Computed values

We ran r²SCAN+rVV10 on monoclinic C6H4AgN3O3 (P2_1/c) and found that its density of states effective mass of holes is 14 m_e, its VB effective density of states at 300 K is 1.3e+21 cm⁻³ and its energy offset between the first and second valence bands is 0.00 eV.
When orthorhombic YHoSe2Br2 (Pmm2) is calculated with r²SCAN+rVV10, the density of states effective mass of holes is 1.8 m_e, the VB effective density of states at 300 K is 6e+19 cm⁻³ and the energy offset between the first and second valence bands is 0.02 eV.
When monoclinic C2H3AgN6O2 (P2_1/c) is calculated with r²SCAN+rVV10, the density of states effective mass of holes is 13 m_e, the VB effective density of states at 300 K is 1.2e+21 cm⁻³ and the energy offset between the first and second valence bands is 0.00 eV.
We ran HSE on orthorhombic bilayer strontium ruthenate (Ccce) and found that its density of states effective mass of holes is 3.3 m_e and its VB effective density of states at 300 K is 1.5e+20 cm⁻³.
We ran r²SCAN+rVV10 on InGaS3 (C2/m) and found that its density of states effective mass of holes is 4.7 m_e, its VB effective density of states at 300 K is 2.6e+20 cm⁻³ and its energy offset between the first and second valence bands is 0.20 eV.
When triclinic YPSe4 (P-1) is calculated with r²SCAN+rVV10, the density of states effective mass of holes is 2.9 m_e, the VB effective density of states at 300 K is 1.2e+20 cm⁻³ and the energy offset between the first and second valence bands is 0.08 eV.
When monoclinic Mg2CaBr6 (C2/m) is calculated with r²SCAN+rVV10, the density of states effective mass of holes is 2.3 m_e, the VB effective density of states at 300 K is 8.6e+19 cm⁻³ and the energy offset between the first and second valence bands is 0.13 eV.
When triclinic OsKH2Br8 (P-1) is calculated with r²SCAN+rVV10, the density of states effective mass of holes is 3.7 m_e, the VB effective density of states at 300 K is 1.8e+20 cm⁻³ and the splitting between the top valence band and the next same-spin band is 0.08 eV.
When monoclinic FeSbO2At (P2_1/m) is calculated with r²SCAN+rVV10, the density of states effective mass of holes is 4.1 m_e, the VB effective density of states at 300 K is 2.1e+20 cm⁻³ and the splitting between the top valence band and the next same-spin band is 0.83 eV.
When Tl2UO2S2 (C2/m) is calculated with r²SCAN+rVV10, the density of states effective mass of holes is 1.4 m_e, the VB effective density of states at 300 K is 4e+19 cm⁻³ and the energy offset between the first and second valence bands is 0.00 eV.
We ran r²SCAN+rVV10 on monoclinic C10H8Ag3ClN2O4S2 (C2/c) and found that its density of states effective mass of holes is 3.2 m_e, its VB effective density of states at 300 K is 1.5e+20 cm⁻³ and its energy offset between the first and second valence bands is 0.26 eV.
We ran r²SCAN+rVV10 on orthorhombic AlSBr (Pca2_1) and found that its density of states effective mass of holes is 5.8 m_e, its VB effective density of states at 300 K is 3.5e+20 cm⁻³ and its energy offset between the first and second valence bands is 0.00 eV.
When monoclinic V5MnCl12 (C2/m) is calculated with r²SCAN+U+rVV10, the density of states effective mass of holes is 4.3 m_e, the VB effective density of states at 300 K is 2.2e+20 cm⁻³ and the splitting between the top valence band and the next same-spin band is 0.03 eV.
We ran r²SCAN+rVV10 on orthorhombic TmBr2F (Immm) and found that its density of states effective mass of holes is 3.5 m_e, its VB effective density of states at 300 K is 1.7e+20 cm⁻³ and its energy offset between the first and second valence bands is 0.02 eV.
When monoclinic CrInS3 (P2_1/m) is calculated with r²SCAN+rVV10, the density of states effective mass of holes is 1.5 m_e, the VB effective density of states at 300 K is 4.4e+19 cm⁻³ and the splitting between the top valence band and the next same-spin band is 0.33 eV.
When orthorhombic BeGeCl4 (Cmcm) is calculated with r²SCAN+rVV10, the density of states effective mass of holes is 8.3 m_e, the VB effective density of states at 300 K is 6e+20 cm⁻³ and the energy offset between the first and second valence bands is 0.00 eV.
We ran r²SCAN+rVV10 on orthorhombic Sn2TeSe (Pmc2_1) and found that its density of states effective mass of holes is 0.57 m_e, its VB effective density of states at 300 K is 1.1e+19 cm⁻³ and its energy offset between the first and second valence bands is 0.20 eV.
We ran r²SCAN+U+rVV10 on monoclinic VInF3 (C2/m) and found that its density of states effective mass of holes is 9.6 m_e, its VB effective density of states at 300 K is 7.4e+20 cm⁻³ and its splitting between the top valence band and the next same-spin band is 0.17 eV.
We ran r²SCAN+rVV10 on orthorhombic NaBr·H2O (Pmma) and found that its density of states effective mass of holes is 4.1 m_e, its VB effective density of states at 300 K is 2.1e+20 cm⁻³ and its energy offset between the first and second valence bands is 0.00 eV.
When monoclinic silicon arsenide (C2/m) is calculated with r²SCAN+rVV10, the density of states effective mass of holes is 1.8 m_e, the VB effective density of states at 300 K is 6.1e+19 cm⁻³ and the energy offset between the first and second valence bands is 0.38 eV.
We ran r²SCAN+rVV10 on Pb2ZnO2Cl2 (C2/m) and found that its density of states effective mass of holes is 1.2 m_e, its VB effective density of states at 300 K is 3.2e+19 cm⁻³ and its energy offset between the first and second valence bands is 0.63 eV.
We ran r²SCAN+rVV10 on monoclinic HfGe2F8 (C2/m) and found that its density of states effective mass of holes is 5.2 m_e, its VB effective density of states at 300 K is 3e+20 cm⁻³ and its energy offset between the first and second valence bands is 0.28 eV.
We ran r²SCAN+rVV10 on monoclinic AlHgNaCl6 (C2) and found that its density of states effective mass of holes is 7.5 m_e, its VB effective density of states at 300 K is 5.2e+20 cm⁻³ and its energy offset between the first and second valence bands is 0.11 eV.
When monoclinic CdCa2Br6 (C2/m) is calculated with r²SCAN+rVV10, the density of states effective mass of holes is 2.3 m_e, the VB effective density of states at 300 K is 8.5e+19 cm⁻³ and the energy offset between the first and second valence bands is 0.04 eV.